DFT results

YVO3 (Pm-3m) was studied in v2-sregTM (remark: doubtful), where its net spin moment equals 0.35 Bohr magnetons per atom.
Within PBEsol, trigonal CrLiCs2F6 (No. 164) is found to have a net spin moment of 0.30 Bohr magnetons per atom.
orthorhombic Ni2Pt3Fe (No. 65) was studied in LDA, where its net spin moment equals 0.89 Bohr magnetons per atom.
Within PBEsol, rhombohedral SnMnTlKI6 (No. 146) is found to have a net spin moment of 0.50 Bohr magnetons per atom.
hexagonal Co3U2Si (No. 194) (under biaxial strain of +3.6% in the (0001) plane) was studied in HSE06, where its net spin moment equals 0.47 Bohr magnetons per atom.
Within PBEsol, tetragonal Cu3RhTiHf (No. 99) is found to have a net spin moment of 0.02 Bohr magnetons per atom.
Within HSE06, BaCu3O4 (Cmmm) (remark: doubtful) is found to have a net spin moment of 0.12 Bohr magnetons per atom.
TaFeIrNi (Pmmm) was studied in LDA, where its net spin moment equals 0.34 Bohr magnetons per atom.